CrWN2 (R3m), (11-20) surface, 8.5 Å film by PBEsol (remark: not the ground state; doubtful) → net magnetic moment 0.15 μB/atom
Ca6S5 (C2/m), N substituting for S (site 3 of 3), 1 in 15 by r2SCAN+D3(BJ) → net spin moment of the cell 1 μB, largest spin moment on one atom 0.016 μB
La₆In₂N (Fm3̄m), (111) surface plane, 11.6 Å film by LDA → density of states within about 0.2 eV of the Fermi level 1.183 states/eV per atom
MgRh₂Si (Cmcm), neutral vacancy on the Mg sublattice (V_Mg), 24-atom cell, from the pure elements by rev-vdW-DF2 (remark: doubtful: it includes the strain energy of another functional's geometry) → formation energy 2.73 eV
Ni₄CuSe₈ (F4̄3m) by rev-vdW-DF2 (remark: doubtful: it includes the strain energy of another functional's geometry) → formation energy -0.26 eV/atom
La₃Cu₂Sn₂ (Immm), (100) surface plane, 4.4 Å film by r2SCAN → surface energy 1.02 J/m2
Ag₂CdGeS₄ (Pna2₁), Sn substitutional on Ge (Sn_Ge), 1 in 4 by PBEsol → substitution energy 0.03 eV
Ti4TaV3Si8 (Pmm2), neutral V-on-Ti antisite (site 4 of 4), 32-atom cell, from the pure elements by OFR2 (remark: doubtful: it includes the strain energy of another functional's geometry) → formation energy 0.47 eV
Sc₆CuTe₂ (P6̄2m), neutral vacancy on the Te sublattice (V_Te), 27-atom cell, from the pure elements by r2SCAN → formation energy 4.50 eV
PtAg4 (R-3m), Cd substituting for Ag (next to 12 Ag), 1 in 28 by r2SCAN → density of states within about 0.4 eV of the Fermi level 0.324 states/eV per atom
BaCaAs2 (P-62m) by PBEsol → energy of mixing from CaAs and BaAs in the P-62m structure 30.02 meV/atom
Nb2CrFe3 (P63/mmc) by BEEF-vdW → net magnetic moment 0.32 μB/atom
NbMoSSe₃ (Pmm2), neutral vacancy on the Nb sublattice (V_Nb) (next to 6 Se), 24-atom cell, from the pure elements by r2SCAN+D3(BJ) (remark: doubtful: the cell, or its vacuum, may be too small for this result) → formation energy 5.22 eV
LaRhNiP₂ (P4/nmm), (100) surface plane, 6.1 Å film by HISS (remark: doubtful) → work function 3.84 eV
Ga₅Al₇ (C2/m), (100) surface plane, 19.7 Å film by r2SCAN → surface energy 0.68 J/m2
CsAlCl₄ (cesium tetrachloroaluminate) (Pnma), Te substitutional on Cl (Te_Cl) (site 1 of 3), 1 in 32 by HSE06 → calculated widest gap near the Fermi level 3.002 eV, calculated gap between filled and empty levels 1.538 eV, net spin moment of the cell 1 μB, largest spin moment on one atom 0.463 μB
TaMoC2 (P4/mmm) by HSE06 → calculated band gap 0.00 eV
B3 beryllium selenide by mBJ → calculated widest gap near the Fermi level 3.621 eV, calculated gap between filled and empty levels 3.621 eV; vs experimental value: band gap = 4.2 eV
MgZnVO₄ (Imma) by MACE-MPA-0 (machine-learned potential) → bulk modulus 155 GPa
Ca₂ZnNAs (P4/mmm), P substitutional on As (P_As), 12.5% P by HSE06 → density of states within about 0.4 eV of the Fermi level 0.055 states/eV per atom
Cu3Au-type TiPt₃, Gd substitutional on Ti (Gd_Ti), 1 in 8 by r2SCAN → substitution energy -0.39 eV
CsBH₄ (cesium borohydride), (001) film, about 14 Å thick (on the ordered crystal's own axes), with Cl for the outermost H by HSE06 → calculated smallest direct gap 2.558 eV
Ca2PtP, (010) film, about 9 Å thick (on the ordered crystal's own axes), with Sr for the outermost Ca by PBEsol → mean distance to the nearest neighbour 2.682 Å, height between the outermost atoms 6.916 Å, distance from a replaced site to the nearest atom of the rest of the film 3.000 Å
Sc₈ZrN₆ (R3̄) by SevenNet-l3i5 (machine-learned potential) → bulk modulus 138 GPa
Ti₅Si (R32), neutral N interstitial defect (Nᵢ), 24-atom cell, Ti-rich by r2SCAN-L (remark: doubtful: it includes the strain energy of another functional's geometry) → formation energy -2.36 eV
HfWSi (Pnma), Ga substituting for W, 1 in 8 by PBEsol → substitution energy 1.02 eV
Na5InO4 (Pmmn), S substituting for O (site 1 of 2), 1 in 16 by PBEsol → substitution energy 1.37 eV
PtGeS (Pca2₁), (100) surface plane, 8.8 Å film by PBEsol → electron affinity 4.74 eV
CsAsH (C2/m), (010) surface plane, 8.5 Å film by MS0 → electron affinity 2.18 eV
Cr7Se8 (C2/m) by PBEsol+DMFT → largest lasting moment of a d shell in the paramagnet 3.707 μB, largest instantaneous moment of a d shell 3.886 μB
V₄N₂PAs (P6̄m2) by PBEsol → density of states within about 0.2 eV of the Fermi level 0.661 states/eV per atom, shear modulus (Hill average) 109.0 GPa, Young's modulus (Hill average) 282.9 GPa, elastic constant C11 353.2 GPa, elastic constant C12 146.9 GPa, elastic constant C13 181.1 GPa
Nb₄GeSe₈ (F4̄3m), (001) surface plane, 5.2 Å film by r2SCAN → work function 4.89 eV